First-principles data

crystal	symmetry	system	experimental value	functional	remark	result
In2Te5	I4/m	-	-	revM06	-	calculated E_gap 3.13 eV
Au2AgPd2Sn	P-4m2	at the lattice parameters of Au2AgIn2Sn	-	DFT (PBEsol)	-	out-of-plane (c-axis) ρλ product 16.86 10⁻¹⁶ Ω m²
Si3P4	Fd-3m	-	-	HISS	-	highest Γ-point phonon frequency of the simulation cell 495.0 cm⁻¹
Na2HPS4	Cm	-	-	SevenNet-l3i5 (machine-learned potential)	doubtful: it relaxed to a cell whose proportions differ from the given one's by over 8%	bulk elastic modulus 11 GPa
SrMg2Se3	Immm	-	-	optB86b-vdW	-	electron effective mass 0.16 m0
LaRh2SiAs	I4mm	-	-	DFT (PBEsol)	-	DOS within ~0.2 eV of EF 0.560 states/eV per atom; GH 79.24 GPa; VRH-averaged elastic modulus E 200.6 GPa; c11 237.7 GPa; c12 93.02 GPa; c13 104.2 GPa
Ta3Mo5	C2	-	-	HSE06 hybrid DFT	-	DOS within ~0.2 eV of EF 0.418 states/eV per atom
Ba2AuP	Fm-3m	-	-	vdW-DF2	-	wavenumber of the lowest-lying optical phonon at the Brillouin zone centre (negative if imaginary) 62.36 cm⁻¹
LiZrPdAl	F-43m	-	-	r2SCAN meta-GGA	-	cell length a 6.337 Å; mass density 6.043 g cm⁻³; average nearest-neighbour interatomic distance 2.744 Å
ZrW2Mo5	I4/mmm	at the lattice parameters of TaW2Mo5	-	LAK	-	DOS within ~0.2 eV of EF 0.485 states/eV per atom
Ni2BiPTe2	Pm	-	-	revTPSS	doubtful: it includes the strain energy of another functional's geometry	E_mix (ref. NiPTe and NiBiTe, both P3m1) 13.74 meV per atom
YZrB4	P6/mmm	-	-	r²SCAN+rVV10	-	out-of-plane (c-axis) ρλ product 15.95 10⁻¹⁶ Ω m²
TaRhNi	P63/mmc	-	-	DFT (PBEsol)	-	bulk elastic modulus 264 GPa
SnGe3Si6	I-4m2	ε_[110] = -2%, uniaxial	-	GFN1-xTB (tight binding)	-	average volume per atom 23.4 A^3/atom
SC16 GaAs	-	ε_[001] = +2%, uniaxial	unstrained GaAs (phase not stated): band gap = 1.4 eV (n+ layer, rounded value)	r²SCAN+D3(BJ)	-	calculated E_gap 0.00 eV
SnSiO4	I-4	-	-	r2SCAN meta-GGA	-	cell length a 5.251 Å; lattice constant c 7.780 Å; mass density 3.263 g cm⁻³; average nearest-neighbour interatomic distance 1.677 Å; shortest Si–neighbor distance in the first coordination shell 1.625 Å; distance from Si to its farthest first-shell neighbor 1.625 Å